Computed values

With LAK, we obtain for NbMo3 (Immm) a near-Fermi-level density of states (DOS, window half-width ≈ 0.2 eV) of 0.470 states/eV per atom and a ⟨v_F⟩ of 7.164 10⁵ m/s.
Calculations on TiTa2NbC2 (Pm) with HISS yield a near-Fermi-level density of states (DOS, window half-width ≈ 0.2 eV) of 0.372 states/eV per atom.
Calculations on As1 Ga3 In1 N3 (#8) with DFT-LDA yield a near-Fermi-level density of states (DOS, window half-width ≈ 0.2 eV) of 0.061 states/eV per atom.
Calculations on O3 Ti1 (#182) (at the lattice parameters of IrO3) with HSE yield a near-Fermi-level density of states (DOS, window half-width ≈ 0.2 eV) of 0.124 states/eV per atom, a spin polarization near the Fermi level of -100 % and a maximum atom-resolved spin moment of 0.693 μ_B.
Calculations on Al1 Fe2 Si2 (#164) with OFR2 yield a near-Fermi-level density of states (DOS, window half-width ≈ 0.2 eV) of 0.889 states/eV per atom.
With revTPSS, we obtain for CsZn4BiAs2 (P4/mmm) (+2% uniaxial strain along [001], other dimensions held) a near-Fermi-level density of states (DOS, window half-width ≈ 0.2 eV) of 0.120 states/eV per atom.
With HSE, we obtain for N4 Ti1 W2 Zr1 (#156) a near-Fermi-level density of states (DOS, window half-width ≈ 0.2 eV) of 0.389 states/eV per atom.
With r²SCAN+SOC, we obtain for C1 Ge2 (#141) a near-Fermi-level density of states (DOS, window half-width ≈ 0.2 eV) of 0.090 states/eV per atom.
With r²SCAN+D3(BJ)-ATM, we obtain for Mo5 Ta1 (#65) (under 5 GPa pressure) a near-Fermi-level density of states (DOS, window half-width ≈ 0.2 eV) of 0.464 states/eV per atom.
Calculations on Cu2 Eu2 Ge1 Si1 (#187) with WC yield a near-Fermi-level density of states (DOS, window half-width ≈ 0.2 eV) of 2.095 states/eV per atom, a spin polarization near the Fermi level of 71.50 % and a maximum atom-resolved spin moment of 6.540 μ_B.
With TASK, we obtain for Co2 Hf1 Ti1 W2 (#44) a near-Fermi-level density of states (DOS, window half-width ≈ 0.2 eV) of 1.052 states/eV per atom.
Calculations on Co3 Ga4 Mn1 (#123) (under uniaxial strain of +3% in the [001] direction) with LDA (VWN) yield a near-Fermi-level density of states (DOS, window half-width ≈ 0.2 eV) of 0.556 states/eV per atom, a spin polarization near the Fermi level of -0.03 % and a maximum atom-resolved spin moment of 2.505 μ_B.
With DFT-LDA, we obtain for In5 Sr1 (#216) (remark: doubtful) a near-Fermi-level density of states (DOS, window half-width ≈ 0.2 eV) of 0.498 states/eV per atom.
Calculations on Ag2 In1 (#160) with r²SCAN yield a near-Fermi-level density of states (DOS, window half-width ≈ 0.2 eV) of 0.324 states/eV per atom, an orientationally averaged unscreened plasma frequency of 8.136 eV, a basal-plane Drude plasma energy ħω_p of 8.066 eV, a Drude plasma energy ħω_p along the c axis of 8.276 eV, a direction-averaged ρλ of 9.952 10⁻¹⁶ Ω m² and an ab-plane ρ × λ of 9.803 10⁻¹⁶ Ω m².
Calculations on Co1 Sn2 (#140) (under uniaxial strain of +3% in the [110] direction) with r²SCAN yield a near-Fermi-level density of states (DOS, window half-width ≈ 0.2 eV) of 0.450 states/eV per atom, a strain energy per atom of 8.914 meV per atom and a tension-positive uniaxial stress of 5.164 GPa.
Calculations on Ag6 Al1 In1 (#187) with LDA (VWN) yield a near-Fermi-level density of states (DOS, window half-width ≈ 0.2 eV) of 0.306 states/eV per atom.